GaP doped with Mg to 1×10¹³ cm⁻³ at a strain of +0.44%
functional: effective-mass theory with HSE06 parameters and dopant level
impurity binding energy: 45.2 meV